## Σ7 (321)[-111] symmetric tilt grain boundary in fcc Rh
DFT (r2SCAN) results
remark: not checked against measurements
work of separation into two free surfaces: 4.01 J m-2

## the Σ51 (551)[1-10] symmetric tilt grain boundary in CsCl-type RhAl
DFT (r2SCAN) results
remark: not checked against measurements
work of separation into two free surfaces: 2.89 J m-2

## Σ7 (321)[-111] symmetric tilt grain boundary in bcc Nb
DFT-PBEsol results
remark: not checked against measurements; the work of separation may be too high
work of separation into two free surfaces: 4.03 J m-2

## Σ13 (320)[001] symmetric tilt grain boundary in rock-salt TaC
DFT-PBEsol results
remark: not checked against measurements
work of separation into two free surfaces: 2.87 J m-2

## Σ53 (6-41)[11-2] symmetric tilt grain boundary in fcc Cu
DFT (r2SCAN) results
remark: not checked against measurements; the work of separation may be too high; may not be converged; may depend on the cell's size
work of separation into two free surfaces: 3.10 J m-2

## Σ3 (111)[1-10] symmetric tilt grain boundary in diamond-cubic Si
hybrid DFT (HSE06) results
remark: not checked against measurements
work of separation into two free surfaces: 3.18 J m-2

## D023 Al3Zr(114) / 7.7 Cl atoms per nm² / D023 Al3Zr(114) junction, bottom layer first, close-packed rows kept parallel, leads in twinned orientation
DFT (r2SCAN) results
remark: this method missed its lab check; an idealized interface; the parted faces rebuild; a lower structure may exist
work of separation W_sep at the weakest plane: 0.34 J m-2

## Σ3 asymmetric tilt grain boundary joining (110) and (114) planes about a [1-10] tilt axis in CsCl-type IrAl
DFT-PBEsol results
remark: not checked against measurements
work of separation into two free surfaces: 3.52 J m-2

## the (210) twin boundary in monoclinic ZrO2
DFT (r2SCAN) results
remark: not checked against measurements; the cut leaves faces that lie above the crystal's plain ones
work of separation into two free surfaces: 2.04 J m-2

## (11-23) twin interface in TaN (WC type)
RPBE results
remark: not checked against measurements
work of separation into two free surfaces: 3.12 J m-2

## Σ75 (7-51)[11-2] symmetric tilt grain boundary in fcc Ir
DFT (r2SCAN) results
remark: not checked against measurements
work of separation into two free surfaces: 4.67 J m-2

## coincidence interface of Rh(111) with O-terminated α-quartz SiO2(0001), 13:4 coincidence cell, rotation angle 13.9°, SiO2 strained by -1.5% and -1.5%
DFT-PBEsol results
remark: the same calculation in r2SCAN missed its lab check; an idealized interface; the bare oxygen-rich face may have a lower form; its electronic or magnetic state is unsure; the clean interface may be only metastable
work of separation, with each side retaining its own interfacial atoms: 3.80 J m-2

## Σ13 (320)[001] symmetric tilt grain boundary in rock-salt TiC
RPBE results
remark: not checked against measurements
work of separation into two free surfaces: 2.28 J m-2

## Σ75 (7-51)[11-2] symmetric tilt grain boundary in CsCl-type NiAl
RPBE results
remark: not checked against measurements; the cut leaves faces that lie above the crystal's plain ones; may depend on the cell's size
work of separation into two free surfaces: 2.37 J m-2

## Σ5 (430)/(100)[001] asymmetric tilt grain boundary in CsCl-type RuAl
RPBE results
remark: not checked against measurements; may depend on the cell's size
work of separation into two free surfaces: 3.07 J m-2

## the Σ17 (410)[001] symmetric tilt grain boundary in rock-salt HfN
DFT (r2SCAN) results
remark: not checked against measurements
work of separation into two free surfaces: 1.97 J m-2

## the C11b WSi2(110) / 15.5 O atoms per nm² / C11b WSi2(110) junction, listed from the bottom up, close-packed rows parallel
DFT-PBEsol results
remark: the same calculation in r2SCAN missed its lab check; an idealized interface; the parted faces rebuild; a lower structure may exist
work of separation W_sep at the weakest plane: 1.88 J m-2

## (30-31) twin interface in MoP (WC type)
RPBE results
remark: not checked against measurements; the cut leaves faces that lie above the crystal's plain ones
work of separation into two free surfaces: 2.92 J m-2

## Σ3 (111)[1-10] symmetric tilt grain boundary in fluorite CoSi2
RPBE results
remark: not checked against measurements; may include another fault beside the boundary; a lower structure may exist; the cut leaves faces that lie above the crystal's plain ones
work of separation into two free surfaces: 2.42 J m-2

## Σ37 (610)[001] symmetric tilt grain boundary in bcc W
DFT-PBEsol results
remark: not checked against measurements
work of separation into two free surfaces: 6.21 J m-2

## Σ5 (310)[001] symmetric tilt grain boundary in θ-CuAl2
RPBE results
remark: not checked against measurements
work of separation into two free surfaces: 2.00 J m-2

## Σ3 (111)/(111)[1-10] symmetric tilt GB of fcc Al
DFT-PBEsol results
remark: not checked against measurements
work of separation into two free surfaces: 1.91 J m-2

## 3.5 Si atoms per nm² between two hcp Ru(0001) crystals, bottom-to-top order, close-packed directions parallel
DFT-PBEsol results
remark: the same calculation in r2SCAN missed its lab check; an idealized interface; the parted faces rebuild
work of separation W_sep at the weakest plane: 5.35 J m-2

## hcp Ru(0001) / 7.1 N atoms per nm² / fcc Rh(111) junction, ordered bottom → top, strained ≤0.3%, close-packed directions in parallel
RPBE results
remark: the same calculation in r2SCAN missed its lab check; an idealized interface
work of separation W_sep at the weakest plane: 2.05 J m-2

## the bcc Mo(110) / 7.1 Cl atoms per nm² / bcc W(110) junction, listed from the bottom up, strained by up to 0.3%, close-packed rows parallel
RPBE results
remark: the same calculation in r2SCAN missed its lab check; an idealized interface; a lower structure may exist
work of separation W_sep at the weakest plane: 0.79 J m-2

## the Σ19 (331)[1-10] symmetric tilt grain boundary in rock-salt MgO
DFT (r2SCAN) results
remark: not checked against measurements
work of separation into two free surfaces: 2.28 J m-2

## Σ59 (553)[1-10] symmetric tilt grain boundary in bcc Mo
RPBE results
remark: not checked against measurements
work of separation into two free surfaces: 3.80 J m-2

## N-decorated bcc Mo(110)/fcc Cu(111) interface (7.8 N atoms per nm²), listed bottom to top, common cell with 11:14 surface unit cells, peak strain 1.7%, successive crystals' close-packed directions rotated 4°
DFT-PBEsol results
remark: the same calculation in r2SCAN missed its lab check; an idealized interface
work of separation W_sep at the weakest plane: 2.33 J m-2

## (210) twin boundary in TiSi2 with the C54 structure, lattice parameters labelled so that a < b < c
RPBE results
remark: not checked against measurements
work of separation into two free surfaces: 2.21 J m-2

## Σ11(332)[1-10] STGB in bcc Fe
DFT-PBEsol results
remark: not checked against measurements; the boundary has opposed moments; the cleaved cell has opposed moments
work of separation into two free surfaces: 4.91 J m-2

## (212) twin interface in NiSi (MnP type)
DFT-PBEsol results
remark: not checked against measurements
work of separation into two free surfaces: 3.11 J m-2

## Σ29 (423)[11-2] symmetric tilt grain boundary in diamond-cubic Ge
hybrid DFT (HSE06) results
remark: not checked against measurements; a lower structure may exist; the work of separation may be too high; may not be converged; may depend on the cell's size
work of separation into two free surfaces: 1.74 J m-2